| Formula | Case | Functional | Remark | Work function Φ [eV] |
|---|---|---|---|---|
| TaSe2 | sheet, two layers, parallel, Se over a hollow | LDA | - | 5.7 |
| TaS2 | sheet, two layers, turned 180°, S over Ta | PBE+rVV10L | - | 6.0 |
| NbS2 (niobium(IV) sulfide) | atomically thin sheet, two layers, parallel, S over Nb | PBE+D3(BJ) | - | 5.4 |
| HfSeTe | atomically thin sheet, two layers, parallel, Te over Hf | optB88-vdW | doubtful | 5.1 |
| TaSSe | atomically thin sheet, two layers, parallel, Se over Ta | rev-vdW-DF2 | doubtful | 5.9 |
| SiTe2 | sheet, two layers, parallel, Te over a deeper Te | PBE+D3(BJ) | - | 4.7 |
| HfSTe | atomically thin sheet | PBE+D3(BJ) | - | 4.7 |
| TiSe2 (titanium(IV) selenide) | atomically thin sheet, two layers, parallel, Se over Ti | optB88-vdW | - | 5.7 |
| VAsBr | sheet, two layers, turned 180°, As over a hollow | PBE+D3(BJ) | doubtful | 4.1 |
| TiSSe | atomically thin sheet, two layers, turned 180°, S over Ti | rev-vdW-DF2 | doubtful | 5.6 |
| NbSe2 (niobium(IV) selenide) | atomically thin sheet | rev-vdW-DF2 | - | 5.7 |
| VTe2 (vanadium(IV) telluride) | atomically thin sheet, two layers, turned 180°, Te over a deeper Te | PBE+D3(BJ) | - | 4.5 |
| Pt3Se4Te2 | sheet | PBE+D3(BJ) | doubtful | 5.1 |
| BSb | sheet, two layers, turned 180°, Sb over a hollow | LDA | - | 4.9 |
| FeBr2 (iron dibromide) | atomically thin sheet, two layers, turned 180°, Br over Br | r²SCAN+rVV10 | - | 5.3 |
| GaSb | sheet | LDA | - | 4.5 |